| formula | symmetry | case | theory | result |
|---|---|---|---|---|
| LaAg2Bi2 | Cmcm, orthorhombic | - | r2SCAN+rVV10 | formation energy E_f of the most favorable swap defect between two different elements 1.22 eV |
| MgCu4In | F-43m, cubic | (1 0 0) surface plane | r2SCAN | E_surf 1.3 J/m2 |